DFT results

Crystal, Case, Functional, Remark, Result
polar orthorhombic (Pca21) ZrO2 with Y on 6.25% of the cation sites and compensating vacancies on 1.56% of the O sites, "epitaxial constraint: polar phase (001), biaxial strain -3%, orientation of lowest energy for this phase, 1 SQS, Zr30Y2O63", HSE06 on r2SCAN+rVV10 geometries, not checked against measurements, calculated band gap (counting any defect levels) 4.89 eV
bare ruthenium(0001), "reaction HfCp2Cl2 → C10H9Cl2Hf* + H* (by C-H scission; HfCp2Cl2 = dichlorobis(cyclopentadienyl)hafnium) at a full inhibitor layer of bis(dimethylamino)dimethylsilane (bound by SiMe2(NMe2)2 → SiC6H17N2* + ½ H2; 1.9 per nm²), supercell area of 1.57 nm²", optB88-vdW//r2SCAN+rVV10, "not checked against measurements; an unconfirmed saddle; the inhibitors move aside, over an unknown barrier", "transition-state energy (relative to the separated reactants) 0.94 eV; activation barrier (from the adsorbed state) 1.75 eV; shift of the transition-state energy by the inhibitor (inhibited less uninhibited surface, each at its best site) 2.32 eV"